We ran r2SCAN on CuCrZrS₄ in P2/m and found that its average QTAIM atomic volume of Cu is 11.6 Å3, its average QTAIM atomic volume of Cr is 9.9 Å3, its average QTAIM atomic volume of Zr is 12.1 Å3 and its average QTAIM atomic volume of S is 23.5 Å3. When Li₂CuCl₃ in Imm2 is calculated with r2SCAN, the unsigned quadrupole coupling constant (QCC) of Cu is 1.47 MHz and the position of the highest-frequency peak in the copper NQR spectrum is 0.781 MHz. We ran r2SCAN on Ti4V2Mo in R-3m and found that its principal component of the electric field gradient at the vanadium site is -1.06 ×10²¹ V/m², its electric field gradient asymmetry η at the vanadium nucleus is 0.00, its unsigned quadrupole coupling constant (QCC) of V is 1.34 MHz, its position of the highest-frequency peak in the vanadium NQR spectrum is 0.287 MHz, its principal component of the electric field gradient at the molybdenum site is -8.11 ×10²¹ V/m² and its electric field gradient asymmetry η at the molybdenum nucleus is 0.00. When Hf₃CoNi₂Al₃ in P6̄2m is calculated with r2SCAN, the shear modulus G is 68.1 GPa, the Young's modulus E is 179 GPa, the Poisson's ratio is 0.31, the calculated density is 9.52 g/cm3, the bulk modulus (K) is 159 GPa and the universal anisotropy factor AU is 2.3. When LuGa₂ in Imma is calculated with r2SCAN, the principal component of the electric field gradient at the lutetium site is -2.49 ×10²¹ V/m², the electric field gradient asymmetry η at the lutetium nucleus is 0.07, the unsigned quadrupole coupling constant (QCC) of Lu is 210 MHz, the position of the highest-frequency peak in the lutetium NQR spectrum is 45.1 MHz, the principal component of the electric field gradient at the gallium site is 4.74 ×10²¹ V/m² and the electric field gradient asymmetry η at the gallium nucleus is 0.00. We ran r²SCAN+rVV10 on C₁₃H₈AgF₃N₄O₃S₂ in P1̄ and found that its formation enthalpy is -0.31 eV/atom. We ran r²SCAN+rVV10 on Sr₂ZnP₂ in Cmc2₁ and found that its mh* (∥ a) is 0.23 mₑ, its effective hole mass parallel to b is 0.97 mₑ and its c-axis hole mass mh,c is 1.3 mₑ. When C₂H₆CoO₆ in P2₁/c is calculated with r²SCAN+U+rVV10 shifted to the HSE06 gap, the refractive index n for 589 nm light polarised at 40° to the c axis is 1.57, the refractive index at 589 nm for light polarized along b is 1.57 and the index of refraction at 589 nm along a principal axis tilted 33° from a is 1.64. When In₂CrF₄ in I4/mmm is calculated with r²SCAN+U, the magnetic moment per atom is 0.55 Bohr magnetons per atom. When Ca₂Rh₅SnSi₂ in P4/mbm is calculated with r2SCAN, the plasma frequency ωp is 2.94 eV, the Fermi velocity vF (rms) is 5.00 ×10⁵ m/s, the λ × ρ0 is 30.0 ×10⁻¹⁶ Ω m², the smallest principal plasma frequency is 1.93 eV, the ħω_p (max) is 4.30 eV and the best-axis ρλ is 14.8 ×10⁻¹⁶ Ω m². We ran HSE06 on K₃LuAs₂ in Ibam and found that its calculated lowest direct bandgap is 1.51 eV and its calculated Eg^SOC is 1.50 eV. We ran r2SCAN on Ta₆VW in Cmmm and found that its average Ta Bader charge is 0.10 e, its average V Bader charge is 0.48 e and its average W Bader charge is -1.06 e. When EuLuPd₂ in P4/mmm is calculated with r2SCAN, the unsigned quadrupole coupling constant (QCC) of Lu is 693 MHz, the position of the highest-frequency peak in the lutetium NQR spectrum is 149 MHz, the principal component of the electric field gradient at the palladium site is -0.79 ×10²¹ V/m², the electric field gradient asymmetry η at the palladium nucleus is 0.00, the unsigned quadrupole coupling constant (QCC) of Pd is 12.5 MHz and the position of the highest-frequency peak in the palladium NQR spectrum is 3.76 MHz. We ran r2SCAN on Ir₂ZrGa in I4/mmm and found that its ε′(633 nm) is 16 and its ε2 at 633 nm is 15. We ran r²SCAN+U+rVV10 on Sr2PbMnCl8 in P2/m and found that its Neel temperature is 1.1 K, its magnetic transition temperature (MFA) is 1.6 K, its Curie-Weiss temperature θCW is -1.3 K and its magnon bandwidth is 0.18 meV. When Th₂BeSiC in P2₁/m is calculated with r2SCAN, the volume-specific absorption cross-section σ_abs/V of a small sphere in H₂O (400–700 nm) is 16 μm²/μm³ and the volume-specific absorption cross-section σ_abs/V of a small sphere in H₂O (700–1350 nm) is 6.2 μm²/μm³. We ran r2SCAN on SrCd₂Ga₂ in I4/mmm and found that its Sr 4d contribution to N(EF) in states per eV per Sr atom is 0.35, its Cd 4d contribution to N(EF) in states per eV per Cd atom is 0.014, its Ga 4s contribution to N(EF) in states per eV per Ga atom is 0.036 and its Ga 4p contribution to N(EF) in states per eV per Ga atom is 0.48. We ran r2SCAN on CsCuPdF₅ in Imma and found that its energy separation to the next valence band of the same spin is 0.42 eV. We ran r2SCAN on MgAlON in Pca2₁ and found that its unsigned quadrupole coupling constant (QCC) of Al is 7.44 MHz, its position of the highest-frequency peak in the aluminum NQR spectrum is 2.22 MHz, its principal component of the electric field gradient at the oxygen site is 1.60 ×10²¹ V/m², its electric field gradient asymmetry η at the oxygen nucleus is 0.27, its unsigned quadrupole coupling constant (QCC) of O is 0.991 MHz and its position of the highest-frequency peak in the oxygen NQR spectrum is 0.293 MHz. We ran r2SCAN on BaPdSi4 in C2/m and found that its bare intraband plasma frequency ħω_p is 2.67 eV, its lowest principal unscreened plasma frequency is 1.61 eV, its lowest bulk plasmon energy is 13.16 eV, its total solar absorptance of an opaque surface is 48 %, its luminous transmittance T_lum for a 10 nm thin film is 22 % and its spectral extent of optical hyperbolicity is 0.00 eV. We ran r²SCAN+U on Zn₃Mn₉O₁₆ in P4̄m2 and found that its shortest Mn–O distance is 1.92 Å and its shortest Zn–O distance is 1.97 Å. When Na₃Tl₃VI₈ in R3̄m is calculated with r²SCAN+U+rVV10, the DOS-weighted average of E − E_VBM over occupied I 5p states is -1.88 eV. We ran r2SCAN on AgB3O5 in Pna21 and found that its shear modulus G is 39.5 GPa, its Young's modulus E is 106 GPa, its Poisson's ratio is 0.34, its calculated density is 3.97 g/cm3, its bulk modulus (K) is 110 GPa and its universal anisotropy factor AU is 4.4. When Na3Mn2PuO6 in C2/m is calculated with r²SCAN+U, the average volume per atom is 12.3 Å3/atom. When CaCuHg₂F₈ in P1̄ is calculated with HSE06, the calculated lowest direct bandgap is 4.20 eV and the calculated Eg^SOC is 4.01 eV. We ran r2SCAN on YHf2Zn6 in P6/mmm and found that its average QTAIM atomic volume of Y is 15.3 Å3, its average QTAIM atomic volume of Hf is 16.3 Å3 and its average QTAIM atomic volume of Zn is 18.2 Å3. We ran r²SCAN+rVV10 on GdSeAt in Pmmn and found that its CBM effective mass is 5.30 mₑ. When ScPd4CuGa2 in P4/mmm is calculated with r2SCAN, the density of electronic states at εF is 0.46 per eV per atom. When WTe₃ in P2₁/c is calculated with r²SCAN+rVV10, the elastic constant C46 is -14.0 GPa. We ran r²SCAN+rVV10 on TlMgInCl₆ in P3̄1c and found that its average volume per atom is 28.4 Å3/atom. When KPbSCl in R3m is calculated with r²SCAN+rVV10 shifted to the HSE06 gap, the long-wavelength index of refraction is 2.18, the optical dielectric constant is 4.75, the RI at 589 nm is 2.29, the Δn(λ → ∞) is 0.127, the refractive-index anisotropy at 589 nm is 0.161 and the Abbe number is 14. We ran r²SCAN+rVV10 on TlPdNpS3 in P21/m and found that its calculated band gap is 0.00 eV.